Heusler Co2MnTi (No. 225) was studied in r2SCAN+rVV10 (remark: doubtful), where its net magnetic moment equals 1.3 μB per atom.
tetragonal CsCoO2 (No. 129) was studied in LDA+U (remark: not the ground state; doubtful: it relaxed to a cell whose proportions differ from the given one's by over 8%), where its net magnetic moment equals 1.0 μB per atom.